{"compound": "trigonal ordered Na0.25Li1.75ZnSeS", "space_group": "P3m1, no. 156", "method": "r2SCAN, of the electrons alone, at long wavelengths", "n_max − n_min": 0.102, "refr. index": 2.231}
{"compound": "orthorhombic MgAl2TiN4", "space_group": "Pmn21, no. 31", "method": "r2SCAN, of the electrons alone, at long wavelengths", "n_max − n_min": 0.092, "refr. index": 2.261}
{"compound": "monoclinic ZrNbO3N", "space_group": "P21, no. 4", "method": "HSE06, of the electrons alone, at long wavelengths", "n_max − n_min": 0.146, "refr. index": 2.463}
{"compound": "SnSiAs2", "space_group": "P2/m", "method": "r2SCAN, of the electrons alone, at long wavelengths", "n_max − n_min": 0.314, "refr. index": 2.627}
{"compound": "triclinic Mg4Al11Ge4BN20", "space_group": "P1, no. 1", "method": "r2SCAN, of the electrons alone, at long wavelengths", "n_max − n_min": 0.040, "refr. index": 2.108}
{"compound": "monoclinic ZnSiO3 pyroxene", "method": "r2SCAN, of the electrons alone, at long wavelengths", "n_max − n_min": 0.050, "refr. index": 1.747, "experimental value": "ZnSiO3 (amorphous): refractive index = 1.65 (at 589 nm)"}
{"compound": "rhombohedral Ti3NbB3O13", "space_group": "R3, no. 146", "method": "r2SCAN, of the electrons alone, at long wavelengths", "n_max − n_min": 0.085, "refr. index": 2.178}
{"compound": "tetragonal ZnBeGe2N4", "space_group": "I-4, no. 82", "method": "r2SCAN, of the electrons alone, at long wavelengths", "n_max − n_min": 0.030, "refr. index": 2.300}
{"compound": "rhombohedral Li2Nb4O11", "space_group": "R-3c, no. 167", "method": "HSE06, of the electrons alone, at long wavelengths", "n_max − n_min": 0.062, "refr. index": 2.228}
{"compound": "tetragonal Sr2MnO4", "space_group": "I4/mmm, no. 139", "method": "PBEsol+U, on the structure from r2SCAN+U, of the electrons alone, at long wavelengths", "n_max − n_min": 0.276, "refr. index": 2.513}
{"compound": "hexagonal ScNb3O6", "space_group": "P-62m, no. 189", "method": "r2SCANh, of the electrons alone, at long wavelengths", "n_max − n_min": 1.163, "refr. index": 2.971}
{"compound": "monoclinic Gd2Si2O7", "space_group": "C2/m, no. 12", "method": "HSE06, on the structure from r2SCAN, of the electrons alone, at long wavelengths", "n_max − n_min": 0.068, "refr. index": 1.741}
{"compound": "orthorhombic Mn2TiO6", "space_group": "Pnnm, no. 58", "method": "HSE06, on the structure from r2SCAN+U, of the electrons alone, at long wavelengths", "n_max − n_min": 0.244, "refr. index": 2.748}
{"compound": "monoclinic MgAl3SiP5", "space_group": "P21, no. 4", "method": "r2SCAN, of the electrons alone, at long wavelengths", "n_max − n_min": 0.061, "refr. index": 2.742}
{"compound": "orthorhombic NaLiMg(O2)2", "space_group": "Imma, no. 74", "method": "r2SCANh, of the electrons alone, at long wavelengths", "n_max − n_min": 0.083, "refr. index": 1.573}
{"compound": "rock-salt SrTe", "space_group": "Fm-3m, no. 225", "method": "r2SCANh, of the electrons alone, at long wavelengths", "n_max − n_min": 0.000, "refr. index": 2.268, "experimental value": "refractive index = 2.408 (at 589 nm)"}
{"compound": "rhombohedral Tl2BiInS4", "space_group": "R-3m, no. 166", "method": "r2SCAN, of the electrons alone, at long wavelengths", "n_max − n_min": 0.166, "refr. index": 3.251}
{"compound": "orthorhombic MoPO4", "space_group": "Cmcm, no. 63", "method": "HSE06, on the structure from r2SCAN+U, of the electrons alone, at long wavelengths", "n_max − n_min": 0.100, "refr. index": 1.873}
{"compound": "orthorhombic Ca2Mg2(CN2)N2", "space_group": "Pnma, no. 62", "method": "HSE06, of the electrons alone, at long wavelengths", "n_max − n_min": 0.157, "refr. index": 2.051}
{"compound": "monoclinic Fe2TiO5", "space_group": "Cc, no. 9", "method": "HSE06, on the structure from r2SCAN+U, of the electrons alone, at long wavelengths", "n_max − n_min": 0.067, "refr. index": 2.384, "experimental value": "Fe2TiO5 (pseudobrookite, Cmcm): refractive index = 2.39 (at 589 nm)"}
{"compound": "monoclinic ordered Sc0.125Ga0.875N", "space_group": "Cm, no. 8", "method": "r2SCAN, of the electrons alone, at long wavelengths", "n_max − n_min": 0.028, "refr. index": 2.368}
{"compound": "monoclinic Na2Zn2SiS5", "space_group": "P21, no. 4", "method": "r2SCAN, of the electrons alone, at long wavelengths", "n_max − n_min": 0.037, "refr. index": 2.087}
{"compound": "wolframite-type FeVO4", "method": "HSE06, on the structure from r2SCAN+U, of the electrons alone, at long wavelengths", "n_max − n_min": 0.365, "refr. index": 2.663}
{"compound": "triclinic Lu4Hf3O12", "space_group": "P-1, no. 2", "method": "PBE0, of the electrons alone, at long wavelengths", "n_max − n_min": 0.029, "refr. index": 1.978}
{"compound": "monoclinic TaO(AsO4)", "space_group": "C2, no. 5", "method": "r2SCAN, of the electrons alone, at long wavelengths", "n_max − n_min": 0.071, "refr. index": 2.028}
{"compound": "SrSn3S4", "space_group": "R3", "method": "r2SCANh, of the electrons alone, at long wavelengths", "n_max − n_min": 0.101, "refr. index": 2.737}
{"compound": "monoclinic Bi2Ti2O7", "space_group": "P21, no. 4", "method": "r2SCANh, of the electrons alone, at long wavelengths", "n_max − n_min": 0.048, "refr. index": 2.403}
{"compound": "rhombohedral Mg3Cd4SnTe8", "space_group": "R3m, no. 160", "method": "r2SCAN, of the electrons alone, at long wavelengths", "n_max − n_min": 0.157, "refr. index": 2.698}
{"compound": "Cu5O2(PO4)2", "space_group": "P-1", "method": "HSE06, on the structure from r2SCAN+U, of the electrons alone, at long wavelengths", "n_max − n_min": 0.182, "refr. index": 1.874}
{"compound": "orthorhombic NaAl(CN2)2", "space_group": "Pnnm, no. 58", "method": "B3LYP, of the electrons alone, at long wavelengths", "n_max − n_min": 0.463, "refr. index": 1.784}
{"compound": "tetragonal KTlRe2O8", "space_group": "I-4, no. 82", "method": "r2SCAN, of the electrons alone, at long wavelengths", "n_max − n_min": 0.002, "refr. index": 1.762}
{"compound": "NdTiNbO6", "space_group": "Pna21", "method": "r2SCANh, of the electrons alone, at long wavelengths", "n_max − n_min": 0.156, "refr. index": 2.252}